According to r2SCAN+rVV10, a (010)-oriented Li2MgSnSe4 surface [Pmn21] has a specific surface energy of 0.30 J/m2. According to HSE06, PtTi2O6 [P-31m] has a calculated direct gap Eg^dir of 2.43 eV and a calculated electronic band gap Eg with SOC included of 1.78 eV. At the r2SCAN+rVV10 level, Mg4HfTe6 [P-31m] shows a crystallographic density Dx of 5.73 g cm⁻³, a ΔE vs. competing phases of 75 meV atom⁻¹ and a cohesive energy of 3.57 eV/atom. At the r2SCAN level, MgFePd2 [I4/mmm] shows a formation energy from the elements of -0.37 eV/atom.